Formula	Space group	System	Functional	Result
CeAu2Al	Fm-3m	on the lattice of CeAu2In	PBEsol	mean distance to the nearest neighbour 3.031 Å; mean distance from the Al site to its 8 nearest neighbours 3.031 Å
PbSnS2	R-3m	+1.5% biaxial strain in the (0001) plane, other dimensions held	r2SCAN	mean distance to the nearest neighbour 2.962 Å; shortest distance from Sn to its first shell of neighbours 2.947 Å; longest distance from Sn to its first shell of neighbours 2.947 Å
LuTaN2O	Ima2	on the lattice of LaTaN2O	PBEsol	mean distance to the nearest neighbour 2.080 Å; mean distance from the Lu site to its 5 nearest neighbours 2.366 Å
SnMoS2Se2	P-6m2	on the lattice of TiMoS2Se2	r2SCAN+rVV10	mean distance to the nearest neighbour 2.526 Å; mean distance from the Sn site to its 6 nearest neighbours 2.522 Å